r²SCAN+rVV10 run on tetragonal SrTiO3(001) (SrO termination), clean at the outset, carrying 7.4 adsorbed HBr per nm², 1.21 nm² surface cell (remark: a rebuilt layer, which a real surface needn't reach; from a provisional projection) finished: pre-modification ⟨ICOHP(Sr–O)⟩ over unbroken backbonds of outward-displaced surface Sr coordinated by 5 added Br = -0.74 eV, post-modification average ICOHP of the intact back-bonds to O from a raised surface Sr coordinated to 5 added Br = -0.24 eV
HSE06 run on beta-Ga2O3 (C2/m), F on O's site next to Fe on Ga's site, charge 0, spin 2, on the O site with 3 Ga at a mean 1.91 Å and the Ga site with 6 O at a mean 2.00 Å, about C1 symmetry, nucleus: O with 2 Ga at 1.80 to 1.90 Å and 1 Fe at 2.06 Å, 2.06 Å from the atom with the most spin finished: spin-up minus spin-down p occupation in the atom's PAW sphere = 0.032 electrons
TASK on r²SCAN geometries run on InGaZnO4 (R3m) with Re on 11.1% of the Zn sites (1.4×10²¹ cm⁻³), crystal with Ga and Zn in separate layers, periodic array of neutral dopants, at the undoped r2SCAN lattice, site symmetry 1, no spin-orbit coupling (remark: the same calculation in HSE06 missed its lab check; another form is close in energy, and other methods may prefer it) finished: calculated doping-induced band gap change between the host-like band edges = 0.134 eV
rev-vdW-DF2//r²SCAN+rVV10 run on bare anatase TiO2(001), etch step *TiF2 + HF(g) → *TiF2-F + H (on 1 F) (HF splitting its H-F bond; once the site has reacted with 2 HF), 1.28 nm² surface cell (remark: not checked against measurements; a barrierless path may exist; a higher saddle may lie on the way; a lower path may exist; other bonds change too; the product isn't quite the equation's; the saddle may be that of another motion; the surface is metastable, as it has a lower form) finished: reverse activation barrier, Ea,rev = 1.15 eV